## Co2HAsO6 (P1)
r2SCAN+U results
magnetic moment: 0.00 μB per atom

## NaEuCr2O8 (I-4m2)
r2SCAN results
ΔEf: -2.25 eV atom⁻¹

## YNiGa5 (P4/mmm)
r2SCAN results
⟨V_Bader⟩(Y): 14.7 Å^3
⟨V_Bader⟩(Ni): 14.2 Å^3
⟨V_Bader⟩(Ga): 18.3 Å^3

## Y3GeO5(OH)3 (P21/m)
r2SCAN results
mean atomic volume: 10.7 A^3/atom

## YbBi2 (Cmcm)
r2SCAN+rVV10 results
ρλ product along the least favorable axis: 58.4 ×10⁻¹⁶ Ω m²

## Ag3RhF6 (Fmmm)
r2SCAN results
Vzz at the Rh nucleus: -1.85 ×10²¹ V/m²
Rh-site field-gradient asymmetry parameter: 0.47

## Ca2Pd5Zn4 (Fmmm)
r2SCAN results
plasma frequency: 4.50 eV
square root of the mean-square Fermi velocity: 6.33 ×10⁵ m/s
ρ0λ product: 17.1 ×10⁻¹⁶ Ω m²
ωp,min: 3.42 eV
max. plasma freq.: 6.05 eV
resistivity–mean free path product along the best axis: 10.8 ×10⁻¹⁶ Ω m²

## LaPdScTe3 (P21/m)
r2SCAN+rVV10 results
ΔEf: -1.43 eV atom⁻¹

## Sr2MnReO6 (P21/c)
r2SCAN+U results
ΔEf: -2.59 eV atom⁻¹

## YPSe4 (P-1)
r2SCAN+rVV10 results
computed band gap Eg: 1.46 eV

## BaEr2S4 (Pnma)
r2SCAN results
K/μ: 1.82
vl: 4.54 km/s
transverse speed of sound: 2.56 km/s
mean sound speed: 2.85 km/s
Debye temperature: 289 K
κL,min: 0.63 W/mK

## Fe3Si (Fm-3m)
r2SCAN results
average Fe Bader charge: 0.05 e
average Si Bader charge: -0.14 e

## NiAuBi3 (P21/m)
r2SCAN+rVV10 results
Ni-3d N(EF) per eV per Ni atom: 0.43
Au-5d N(EF) per eV per Au atom: 0.092
Bi-6s N(EF) per eV per Bi atom: 0.028
Bi-6p N(EF) per eV per Bi atom: 0.43

## beta-TiFeH (Pmma)
r2SCAN results
Vzz at the Ti nucleus: 0.69 ×10²¹ V/m²
Ti-site field-gradient asymmetry parameter: 0.38
Ti NQCC (absolute value): 4.11 MHz
highest ν_NQR(Ti): 0.868 MHz
Vzz at the Fe nucleus: 0.41 ×10²¹ V/m²
Fe-site field-gradient asymmetry parameter: 0.47

## TiVCr (Amm2)
r2SCAN results
3d-projected electron count per Ti site in the occupied bands: 2.8
occupied Ti 3d band centre relative to EF: -1.03 eV
3d-projected electron count per V site in the occupied bands: 4.0
occupied V 3d band centre relative to EF: -1.27 eV
3d-projected electron count per Cr site in the occupied bands: 5.3
occupied Cr 3d band centre relative to EF: -1.51 eV

## rutile-type IrO2
r2SCAN results
shear modulus: 109 GPa
Young's modulus of elasticity: 291 GPa
lateral contraction ratio ν: 0.34
mass per unit volume: 11.7 g/cm3
K: 292 GPa
universal anisotropic index: 3.4
measured: density = 11.66 g/cm³ (tetragonal)

## La2PdCu (Amm2)
r2SCAN results
Cu NQCC (absolute value): 15.4 MHz
highest ν_NQR(Cu): 8.61 MHz

## BaNi3S3 (P63/m)
r2SCAN results
⟨V_Bader⟩(Ba): 25.1 Å^3
⟨V_Bader⟩(Ni): 11.0 Å^3
⟨V_Bader⟩(S): 22.7 Å^3

## CrO2F2 (P21/c)
r2SCAN+rVV10 results
shear modulus: 15.8 GPa
Young's modulus of elasticity: 38.0 GPa
lateral contraction ratio ν: 0.20
mass per unit volume: 3.31 g/cm3
K: 19.4 GPa
universal anisotropic index: 0.81

## Y4Cu3O4S4 (I-42m)
r2SCAN results
density of states at the Fermi level: 0.40 per eV per atom

## Ba2CuZnO2Se2 (P3m1)
r2SCAN results
Ba-5d N(EF) per eV per Ba atom: 0.057
Cu-3d N(EF) per eV per Cu atom: 1.16
Zn-3d N(EF) per eV per Zn atom: 0.002
O-2p N(EF) per eV per O atom: 0.30
Se-4p N(EF) per eV per Se atom: 0.53

## CaNi2B2 (C2/c)
r2SCAN results
average Ca Bader charge: 1.39 e
average Ni Bader charge: -0.23 e
average B Bader charge: -0.47 e

## YBiO2Se (P21/m)
r2SCAN results
Vzz at the Se nucleus: 3.43 ×10²¹ V/m²
Se-site field-gradient asymmetry parameter: 0.82

## MgMn2Se3 (Immm)
r2SCAN results
computed minimum direct energy gap: 1.76 eV